Calculations on vacancy-mediated migration of beryllium in hexagonal MoP (molybdenum phosphide) [P-6m2, hexagonal] (on P's site, paired with a vacancy of P) with DFT (r2SCAN) (remark: not checked against measurements) yield a solute-vacancy binding energy (positive if they attract) of -0.08 eV.
With PBEsol on r2SCAN geometries, we obtain for vacancy-mediated migration of magnesium in hexagonal Ti2AlN [P63/mmc, hexagonal] (on Al's site, paired with a vacancy of Al) (remark: not checked against measurements) a solute-vacancy binding energy (positive if they attract) of -0.04 eV.
With DFT (r2SCAN), we obtain for vacancy-mediated migration of chromium in cubic NiSi2 (nickel disilicide) [Fm-3m, cubic] (on Ni's site, paired with a vacancy of Ni) (remark: not checked against measurements) a solute-vacancy binding energy (positive if they attract) of 0.06 eV.
With optB86b-vdW on r2SCAN geometries, we obtain for vacancy-mediated scandium diffusion on the titanium sublattice in tetragonal Ti2CN [I41/amd, tetragonal] (an ordered alloy) (remark: not checked against measurements) a solute-vacancy binding energy (positive if they attract) of 0.00 eV.